First-principles data

1. orthorhombic Ga₂Os₃B₂ (space group Cmmm): PBE magnetic moment 0.00 μB per atom
2. orthorhombic FeLi₂SiO₄ (space group I2₁2₁2₁): r2SCAN+U magnetic moment 0.00 μB per atom
3. BaCdH4 (space group P21/c): r2SCAN magnetic moment 0.00 μB per atom
4. orthorhombic VSb₂ (space group Pnnm): r2SCAN (remark: the magnetic order is undecided) magnetic moment 0.91 μB per atom
5. monoclinic PtBeBr₄ (space group C2/c): HSE06+D3 magnetic moment 0.00 μB per atom
6. orthorhombic Al₂YLuO₆ (space group Pmc2₁): PBE magnetic moment 0.00 μB per atom
7. monoclinic Na₂C₂O₅ (space group P2₁): PBEsol magnetic moment 0.00 μB per atom
8. trigonal Al₅Na₃O₉ (space group P3̄m1): r2SCAN magnetic moment 0.00 μB per atom